DFT results

formula, system, method, remark, total spin magnetisation in charge state 0 [μ_B], smallest Si-Si interatomic distance across the vacant site (charge state 0) [Å]
"C vacancy near the 4H-SiC/nitrided SiO2 interface, polar faces", "3.8 Å into the 4H-SiC from interface 1, the Si face, (0001), of 4H-SiC against nitrided SiO2, at a site bonded to 4 Si", HSE06, one site in one model, 0.00, 2.71